{"compound": "Ga4AsP3", "space_group": "P-43m", "method": "HSE06", "calculated band gap E_g [eV]": 1.95, "measured": "GaP0.75As0.25 (alloy, F-43m): band gap = 2.12 eV (300 K, indirect, single-crystal epitaxial film, optical measurement)"}
{"compound": "AgIn2SbTe2", "space_group": "Cm", "method": "HSE06", "calculated band gap E_g [eV]": 0.61}